DFT results

Calculations on monoclinic ScInYGaN4 [P2/m] with DFT (PBEsol) yield a mean distance d_avg of the 6 nearest atoms from the Y site of 2.353 angstrom.
Calculations on monoclinic Cu3Al5 [Pm] (uniaxial [100] strain of +1%) with MACE-MPA-0 (machine-learned potential) yield an E(ε) − E(0) of 0.357 meV per atom and an applied uniaxial stress (σ > 0 for tension) of 0.785 GPa.
Calculations on Na2TaNbO6 [R3] (+1% biaxial strain in the (0001) plane) with HSE06@PBE yield a calculated minimum direct band gap of 4.427 eV.
Calculations on orthorhombic SiS2 [Ibam] (at 2 GPa) with r2SCAN meta-GGA yield a reciprocal of the direction-averaged inverse hole effective mass of 1.163 m₀.
With rev-vdW-DF2, we obtain for rhombohedral GeSb2Se4 [R3m] an E_form of -0.24 eV/atom.
With SevenNet-0+D3(BJ) (machine-learned potential), we obtain for triclinic H12CuGeN2O6 [P-1] (remark: doubtful: it relaxed to a cell whose proportions differ from the given one's by over 8%) an atomic volume of 7.0 Å³/atom.
With PBE+D3(BJ), we obtain for tetragonal RbKCl2 [P4/mmm] (uniaxial [100] strain of +1.5%) a softest optical mode frequency at q = 0 (negative if unstable) of 44.80 1/cm, a direction-averaged optical dielectric constant of 2.331 and a n∞ (orientational average) of 1.527.
Calculations on hexagonal delafossite copper scandium oxide with HSEsol yield a calculated energy gap of 3.74 eV. In the lab, CuScO2 (phase not stated) shows an optical gap of 3.3 eV.
Calculations on Cu2CdMnCl6 [R3] with MACE-MPA-0 (machine-learned potential) (remark: doubtful: it relaxed to a cell whose proportions differ from the given one's by over 8%) yield a softest optical mode frequency at q = 0 (negative if unstable) of 52.79 1/cm.
Calculations on hexagonal Ba2CuTe3 [P-6] (pressurized to 8 GPa) with DFT (PBEsol) yield a calculated energy gap of 0.00 eV.
Calculations on orthorhombic HfSn2SiO8 [Cmmm] ((001) plane strained biaxially by +3%) with DFT (PBEsol) yield a maximum first-shell Sn–neighbour separation r_max of 2.149 angstrom and an ε⊥ (normal to the (001) plane) of -1.663 %.
With r2SCAN meta-GGA, we obtain for hexagonal MgCo6Si6 [P6/mmm] a mass per unit volume of 6.011 g/cm³, a mean nearest-neighbour distance of 2.336 angstrom, a lattice constant a of 4.859 angstrom, a cell parameter along the c axis of 7.381 angstrom and a d_avg (Si site to first-shell neighbours) of 2.390 angstrom.
With MACE-MPA-0 (machine-learned potential), we obtain for cubic In4CN3 [Pm-3m] (lattice fixed to that of Hf4CN3) a Voigt–Reuss–Hill shear modulus of 137.2 GPa, a Young's modulus (Voigt–Reuss–Hill average) of 359.8 GPa, an elastic constant C11 of 540.7 GPa, an elastic constant C12 of 207.0 GPa, an elastic constant C44 of 120.3 GPa and a ν_VRH of 0.312.
With MACE-MPA-0+D3(BJ) (machine-learned potential), we obtain for monoclinic Sc3In2AlN6 [C2/m] an atomic volume of 11.2 Å³/atom.
With rev-vdW-DF2, we obtain for orthorhombic Cu2ClI [Amm2] a mass per unit volume of 5.824 g/cm³, a mean nearest-neighbour distance of 2.509 angstrom, a lattice constant a of 3.873 angstrom, a lattice parameter b of 3.927 angstrom, a cell parameter along the c axis of 10.85 angstrom and a d_avg (Cu site to first-shell neighbours) of 2.874 angstrom.
Calculations on monoclinic FeCoGeSi [P21] ((001) plane strained biaxially by +1.5%) with PET-OMat-S (machine-learned potential) yield an E(ε) − E(0) of 4.735 meV per atom and an average in-plane stress (tensile positive) of 4.207 GPa.
With CHGNet 0.3.0 (machine-learned potential), we obtain for orthorhombic SnGeO4 [Cmmm] an atomic volume of 11.2 Å³/atom.
Calculations on tetragonal Sr2ZrSnO6 [I4/m] with revTPSS (remark: doubtful: it includes the strain energy of another functional's geometry) yield an E_form of -2.86 eV/atom.
With AM05, we obtain for Na6CSe [R-3m] a density of electronic states g(E) within roughly 0.2 eV on either side of the Fermi level of 0.464 states/eV per atom.
Calculations on tetragonal CsPbClBr2 [P4/mmm] (pressurized to 2 GPa) with WC yield an atomic volume of 36.6 Å³/atom.
With PET-MAD-S 1.6 (machine-learned potential), we obtain for a free-standing 2D crystal of zinc oxide an average in-plane Young's modulus Y2D of 70.59 N/m.
Calculations on Si2CGe [P3m1] with rev-vdW-DF2 yield an E_form of 0.38 eV/atom.
Calculations on 8H-silicon carbide (uniaxial [11-20] strain of +0.75%) with DFT (PBE) yield an average lateral strain of -0.109 %.
Calculations on FeB-type titanium monosilicide ((100) plane strained biaxially by +3%) with DFT-LDA yield an atomic volume of 14.6 Å³/atom.
With DFT (PBEsol), we obtain for a free-standing 2D crystal of BaSn3O4 (lattice fixed to that of PbSn3O4) (remark: doubtful) an ionisation energy of 3.07 eV.
Calculations on monoclinic CuAgN2O4 [Cm] with DFT (PBE) (remark: doubtful) yield a reciprocal of the direction-averaged inverse hole effective mass of 8.587 m₀.
With GFN1-xTB (tight binding), we obtain for Pb5CdTe6 [C2/m] a bulk modulus of 73 GPa.
Calculations on tetragonal SrAl2ZrO6 [P4/mmm] (pressurized to 3 GPa) with DFT (PBEsol) yield a calculated energy gap of 1.73 eV.
Calculations on orthorhombic tantalum(V) nitride [Imm2] (under biaxial strain of +3% in the (001) plane, other dimensions fixed) with r2SCAN meta-GGA (remark: doubtful) yield a reciprocal of the direction-averaged inverse hole effective mass of 1.312 m₀ and an E(ε) − E(0) of 35.05 meV per atom.
With r2SCAN meta-GGA, we obtain for orthorhombic La3NiMnO8 [Cmcm] a magnetic moment of 0.00 μB per atom.
With DFT (PBEsol), we obtain for trigonal Cd3MgZn2O6 [P31m] (uniaxial [11-20] strain of +0.5%) a softest optical mode frequency at q = 0 (negative if unstable) of 68.95 1/cm.
With PBE+D3(BJ), we obtain for tetragonal Ca2SrSnF8 [P4mm] a reciprocal of the direction-averaged inverse hole effective mass of 1.671 m₀.